Q: What does r2SCAN+D3(BJ) give for monoclinic Hf4 S3 Te5 (Cm, #8)?
A: The V/N is 28.2 A^3/atom.

Q: What does hybrid DFT (HSE06) give for Fe2Co2Pt5Au3 (Cm)?
A: The calculated E_g is 0.00 eV.

Task: estimate the SCAN result for trigonal As1 Au2 Ca2 Sb1 (P3m1, #156) (+1% isotropic strain within the (0001) plane).
Answer: mean density of states in a window of roughly ±0.2 eV centred on E_F 0.082 states/eV per atom

Task: estimate the hybrid DFT (HSE06) result for tetragonal Ru4 Ta1 W4 (I4/mmm, #139).
Answer: calculated E_g 0.00 eV

Q: What does DFT (PBEsol) give for cubic Cs2 I6 Po1 (Fm-3m, #225) (remark: without LO-TO splitting)?
A: The top zone-centre optical mode is 141 cm^-1.

Task: estimate the BEEF-vdW result for orthorhombic Pt1 Ta1 (Pmma, #51).
Answer: mean density of states in a window of roughly ±0.2 eV centred on E_F 0.862 states/eV per atom, average Fermi velocity 3.749 10⁵ m/s, VRH shear modulus G 100.3 GPa, Young's modulus (Voigt–Reuss–Hill average) 263.6 GPa, polycrystalline Poisson's ratio ν (Hill average) 0.314 and isotropic aggregate V_P 4.439 km/s

Q: What does DFT (r2SCAN) give for trigonal Ba3 Fe2 Nb1 S9 (P-3m1, #164) (at 1 gigapascals)?
A: The net magnetization is 0.57 μB per atom.

Q: What does DFT (PBEsol) give for orthorhombic Al2 Au2 Ga1 (Cmc21, #36)?
A: The bulk modulus K is 95 GPa.

Q: What does DFT-LDA give for Fe3Ni2 (P4/mmm)?
A: The mean density of states in a window of roughly ±0.2 eV centred on E_F is 0.765 states/eV per atom, the spin polarization ratio near the Fermi energy is -4.94 % and the maximum site-projected spin moment is 2.459 μ_B.
Experimentally, Fe0.6Ni0.4 (alloy, Fm-3m) has an ordered moment of 2.44 μB (polycrystal, for Fe, 298 K, disordered, neutron scattering).

Task: estimate the PET-OMat-S (machine-learned potential) result for tetragonal Ca1 Co1 Ge2 Ni1 (I-4m2, #119) (-2% isotropic strain within the (001) plane).
Answer: strain energy 3.701 meV per atom and mean in-plane stress σ_∥ (positive = tensile) -1.867 GPa

Task: estimate the hybrid DFT (HSE06) result for orthorhombic Cd1 La2 O4 (Cmce, #64) (constrained to the La2CuO4 lattice).
Answer: median optical transition energy 9.709 eV

Q: What does hybrid DFT (HSE06) give for Lu5Se4S (I4/mmm) (-2% biaxial strain in the (001) plane)?
A: The mean density of states in a window of roughly ±0.2 eV centred on E_F is 0.267 states/eV per atom.